bare W(110), bis(ethylbenzene)molybdenum adsorbed on a full inhibitor layer of 3-hexyne (bound by hexyne → C6H9* + ½ H2; 3.4 per nm²), 1.48 nm² cell by r²SCAN+rVV10 (remark: not checked against measurements; a structure isn't fully relaxed) => molecular adsorption energy (negative if bound) -0.85 eV
molybdenum disilicide (MoSi2) in I4/mmm, #139, Co_Si defect by PBEsol + defect scattering theory (remark: not checked against measurements; only the initial slope, as a whole at.% may add far less; may not be converged with the cell's size) => residual resistivity in the dilute limit (averaged over directions) 81.1 μΩ cm per at.%